Simulation summary

Formula & Case & Method & Remark & +1/-1 trap level above the Al$_{0.25}$Ga$_{0.75}$N valence band edge [eV] \\
\hline
Ga on Si's site near the interface of SiO2 on the polar faces of Al0.25Ga0.75N & 2.3 Å into the amorphous SiO2 from interface 1, the metal face, (0001), of Al0.25Ga0.75N against SiO2, at a site bonded to 4 O & TASK & one site in one model; one charge is only metastable; involves a charge at which the stack's own anions bond to each other; not converged with the cell's size; the same calculation in HSE06 missed its lab check & -0.30 \\
an N vacancy with added 2 F near the interface of Si3N4 on the polar faces of Al0.25Ga0.75N & 1.4 Å into the Al0.25Ga0.75N from interface 1, the metal face, (0001), of Al0.25Ga0.75N against Si3N4 & hybrid DFT (HSE06) & one site in one model; this method missed its lab check & 3.13 \\